{"compound": "oxygen vacancy in amorphous In–Ga–Zn–O (In:Ga:Zn = 1:4:1)", "system": "simulation cell of 174 atoms, sample ID 4", "method": "HSE06 + transition-state theory with r2SCAN prefactors", "remark": "a learned potential made the glass; not checked against measurements", "log10 of the defect's diffusivity in cm²/s (at 100 °C, Fermi level at the conduction band minimum, with trapping at charge 0)": -21.9, "log10 of the defect's diffusivity in cm²/s (at 200 °C, Fermi level at the conduction band minimum, with trapping at charge 0)": -17.3, "log10 of the defect's diffusivity in cm²/s (at 300 °C, Fermi level at the conduction band minimum, with trapping at charge 0)": -14.3, "log10 of the defect's diffusivity in cm²/s (at 400 °C, Fermi level at the conduction band minimum, with trapping at charge 0)": -12.2}
{"compound": "gas-phase reaction SiMe3(CH2Ph) → SiMe3 + CH2Ph", "method": "a collision-limit estimate on CCSD(T)//PBE0-D3(BJ)", "remark": "not checked against measurements", "log10 of an upper bound on the high-pressure rate constant in s⁻¹ (200 °C)": -17.4, "log10 of an upper bound on the high-pressure rate constant in s⁻¹ (300 °C)": -10.9, "log10 of an upper bound on the high-pressure rate constant in s⁻¹ (400 °C)": -6.4}
{"compound": "HfCp(NMe2)3 adsorbed on amorphous SiO2 with 4.1 OH per nm²", "system": "coverage 0.69 per nm², reacted: HfC11H24N3 (with H from the surface, on O)", "method": "r2SCAN+rVV10", "remark": "this method missed its lab check; one small patch, and a learned potential made the glass; the surface is metastable, as it has a lower form; other products may be lower", "reactive adsorption energy from the gas (negative if exothermic) [eV]": -2.60}
{"compound": "a-In-Zn-O (cation ratio In:Zn = 5:1)", "system": "O atom (bonded to 3 In and 1 Zn at 2.03 to 2.36 Å), quenched structure 1, no defects", "method": "LAK on r2SCAN geometries", "remark": "such values missed their lab check; a learned potential made the glass", "quadrupole coupling C_Q of ¹⁷O [MHz]": 1.91}
{"compound": "gas-phase dissociation TiCpBr3 → TiCpBr2 + Br", "method": "ωB97M-V//ωB97X-D3(BJ)", "remark": "not checked against measurements", "bond dissociation energy at 0 K [eV]": 2.64}
{"compound": "OsF₂⁺ → F⁺ + OsF in the gas phase", "method": "ωB97M-V//ωB97X-D3(BJ)", "remark": "not checked against measurements; includes a large, rough spin-orbit shift", "dissociation energy at 0 K [eV]": 12.57}
{"compound": "Ge", "system": "silicon at a substitutional site adjacent to fluorine in an interstitial position, at the measured lattice, charge +1, atom: Si with 1 F at 1.69 Å and 3 Ge at 2.38 Å, part of the defect", "method": "PBEsol ΔSCF on r2SCAN geometries", "remark": "such values missed their lab check; one k-point can split like atoms by about 0.3 eV; the frozen core may make Si's shifts 10 to 20% too large", "core-level Si 2p binding-energy shift (relative to Si on Ge's site at charge 0) [eV]": 1.09}
{"compound": "a free-standing (100) film of 6 cation layers cut from monoclinic (P21/c) HfO2", "system": "with 2 × (O replaced by NH) on each face per 27 Å² cell", "method": "r2SCAN+rVV10", "remark": "not checked against measurements", "surface stress along the cell's 5.18 Å edge (positive if tensile) [N/m]": -0.75, "surface stress perpendicular to the cell's 5.18 Å edge (positive if tensile) [N/m]": -1.59, "magnitude of the shear surface stress along the cell's 5.18 Å edge [N/m]": 0.00}
{"compound": "thermal ALD of RuAl on Al-terminated RuAl(100) from Ru(tmm)(CO)3, then AlH3(N(CH3)3)", "system": "doses: 10 Pa for 2 s then 100 Pa for 10 s, with 5 s purges, tmm: trimethylenemethane", "method": "a mean-field microkinetic model on RPBE//rev-vdW-DF2 (worse than guessing on published processes)", "remark": "this model missed its lab check; growth from the precursor alone may be false; the model has no sink for the precursor's carbon, so any that stays limits growth; some by-products' volatility is assumed; no growth of RuAl, with solid Al2O3 favoured; that may be false, as this functional puts deposition too far uphill; not yet steady", "net Al growth per cycle (100 °C) [atoms/nm²]": 0.00, "net Ru growth per cycle (100 °C) [atoms/nm²]": 0.00}
{"compound": "4H-SiC", "space_group": "P63mc", "system": "interstitial Zn, 4H polytype, charge +2", "method": "r2SCAN + T-matrix", "remark": "not checked against measurements; the defect's scattering is probably a little low; a weak resonance can come from the cell's size", "resonant phonon-scattering frequency [THz]": 5.2}
{"compound": "reaction Ru(EtCp)2* → Ru(cyclo[C(CH2CH3)CCHCHCH])(EtCp)* + H* on Ru(10-15)", "method": "harmonic transition-state theory on RPBE//rev-vdW-DF2", "remark": "the barrier may be too low, as DFT didn't follow the whole path; the reactant is unbound in this method, so this means little", "log10 of the forward rate constant in s⁻¹ (200 °C)": 12.7, "log10 of the forward rate constant in s⁻¹ (300 °C)": 12.7, "log10 of the forward rate constant in s⁻¹ (400 °C)": 12.7}
{"compound": "the Au vacancy on Al/Au-terminated fluorite AuAl2(110)", "system": "ideal cut", "method": "DFT (r2SCAN)", "remark": "not checked against measurements; its lowest form is Al vacancy plus Al on Au's site; a lower path may exist; may depend on the cell's size; this ideal face wouldn't be stable in equilibrium", "Vineyard attempt frequency (across [-110]) [THz]": 83, "magnitude of the saddle's imaginary frequency (across [-110]) [THz]": 0.5}